First-principles data

gas-phase dissociation TaCl3(OEt) → TaCl2(OEt) + Cl | r2SCAN-D4//ωB97X-D3(BJ) (remark: not checked against measurements) | bond dissociation energy at 0 K: 4.43 eV
CrB-type niobium monoboride, orientation-averaged, single crystal, diffuse surface scattering (p = 0) | RPBE + a Boltzmann size-effect model (remark: not checked against measurements; its bulk resistivity comes from a calculation that missed its lab check) | thin-film resistivity at 295 K (5 nm thick): 24.2 μΩ cm | thin-film resistivity at 295 K (10 nm thick): 17.6 μΩ cm | thin-film resistivity at 295 K (20 nm thick): 13.9 μΩ cm | thin-film resistivity at 295 K (50 nm thick): 11.6 μΩ cm
zirconium-doped R3m InGaZnO4 with a dopant concentration of 1.4×10²¹ cm⁻³ (11.1% of the zinc sites), layered Ga/Zn ordering, periodically repeated neutral impurities, r2SCAN lattice of the pure host crystal, spin-orbit coupling not included | r²SCAN (remark: the same calculation in HSE06 missed its lab check) | rise of the absorption edge (undoped host with as many electrons in rigid bands): 1.882 eV | optical effective mass (undoped host with as many electrons in rigid bands): 0.639 m_e | unscreened plasma energy (undoped host with as many electrons in rigid bands): 2.42 eV
V_O–2H complex near the interface of a-HfO2 on a-InGaZnO4, 2.4 angstroms inside the InGaZnO4 (amorphous) from interface 1 | HSE06 (remark: one site in one model; includes a wider rearrangement of the stack; a lower structure may be missing; the passivant doesn't stay bonded at the defect; not checked against measurements) | passivation reaction energy (negative if exothermic) exchanging atoms with H2 molecules (Fermi level at mid-gap of amorphous InGaZnO4): -3.88 eV
reaction Ru(C6H6)(tmm)* → Ru(tmm)* + C6H6* on Ru(0001), tmm: trimethylenemethane | rev-vdW-DF2 (remark: this method missed its lab check; the path may rise further; only an estimate, as no saddle converged) | activation barrier from the adsorbed reactant: 1.20 eV | energy of the transition state relative to the gas-phase reactant: -0.53 eV
CH3N(CH3)CH2CHN(C)CH3(a) → CH3N(CH2)CH2CHN(C)CH3(a) + H(a) on CoAl(110)-Al/Co | RPBE//rev-vdW-DF2 | activation barrier from the adsorbed reactant: 0.87 eV
decomposition of surface-bound CH3CH(CH3)NC to surface-bound CH3CH(CH2)NC and hydrogen adatom on Ni(111) | rev-vdW-DF2 (remark: not checked against measurements) | reaction energy (each species adsorbed separately): 0.37 eV
gas-phase reaction Ge(triaz)2 → Ge(triaz) + triaz, triaz: 1,3-diisopropyltriazenido | a collision-limit estimate on ωB97M-V//PBE0-D3(BJ) (remark: not checked against measurements) | log10 of an upper bound on the high-pressure rate constant in s⁻¹ (200 °C): -9.9 | log10 of an upper bound on the high-pressure rate constant in s⁻¹ (300 °C): -4.4 | log10 of an upper bound on the high-pressure rate constant in s⁻¹ (400 °C): -0.5